Simulation summary

With DFT-PBE, we obtain for Ti6InSb in Pm-3, No. 200 a crystallographic density Dx of 6.05 g/cm3, a ΔE vs. competing phases of 7 meV atom⁻¹, a cohesive energy of 4.84 eV/atom and an electronic DOS g(EF) of 1.68 per eV per atom.

Calculations on MnFeS2 in P-4m2, No. 115 with DFT-r2SCAN yield a maximum atomic magnetic moment μ_max of 4.08 μ_B, a net magnetization of 0.14 T and a min(E_non-FM) − EFM of -296 meV per magnetic atom.